Within r²SCAN+rVV10 with HSE06 band edges, IrAs3(100) deposited on Sr3Ti2O7(001) is found to have a barrier height for holes going from the film to the substrate of 3.31 eV and a barrier height for electrons going from the substrate to the film of 0.587 eV.

the GeAsSe(001)/SrO(100) interface was studied in r²SCAN+rVV10, where its work of separation (WoS) equals 0.352 J m⁻², its shortest nearest-neighbour distance across the interface equals 3.30 Å and its interface dipole equals 0.433 eV.

Within r²SCAN+rVV10, the Au(111)/CaF2(111) interface (remark: this method failed a lab check: work of separation) is found to have a work of separation (WoS) of 0.428 J m⁻².

Within r²SCAN+rVV10 with HSE06 band edges, Ca2ZnN2(001) deposited on ZnO(10-10) is found to have a barrier height for holes going from the film to the substrate of 2.41 eV and a barrier height for electrons going from the substrate to the film of 1.49 eV.

hexagonal MoS2(0001) deposited on ZnPtF6(01-12) was studied in r²SCAN+rVV10 with HSE06 band edges, where its barrier height for holes going from the film to the substrate equals 3.50 eV and its barrier height for electrons going from the substrate to the film equals 0.681 eV.

Within r²SCAN+rVV10, the Ni2Si(101)/Na2HgO2(110) interface (remark: this method failed a lab check: work of separation) is found to have a work of separation (WoS) of 1.89 J m⁻².

Within r²SCAN+rVV10 with HSE06 band edges, ScF3(110) deposited on SrZn2As2(0001) is found to have a barrier height for holes going from the film to the substrate of -5.87 eV and a barrier height for electrons going from the substrate to the film of 1.84 eV.

Within HSE06 with spin–orbit coupling, the In0.125Al0.625Ga0.25N/Ga0.75In0.25N heterojunction grown on GaN(0001) (remark: this method failed a lab check: barrier for holes) is found to have a barrier height for holes going from the first layer to the second layer of -0.517 eV.

the PtSe2(0001)/Ni3Sn4(100) interface was studied in r²SCAN+rVV10, where its shortest nearest-neighbour distance across the interface equals 2.21 Å.

F-43m AlSb(100) on Fm-3m SrSe(100) was studied in r²SCAN+rVV10 with HSE06 band edges, where its barrier height for holes going from the film to the substrate equals 1.77 eV and its barrier height for electrons going from the substrate to the film equals 0.385 eV.

Within r²SCAN+rVV10 with HSE06 band edges, AgInSe2(110) deposited on Cs2SnCl6(110) is found to have a barrier height for holes going from the film to the substrate of 2.95 eV and a barrier height for electrons going from the substrate to the film of -0.0915 eV.

C2/m Ni3Sn4(001) on P-4m2 InGaAs2(100) [zincblende (110)] was studied in r²SCAN+rVV10, where its shortest nearest-neighbour distance across the interface equals 2.62 Å and its interface dipole equals -0.264 eV.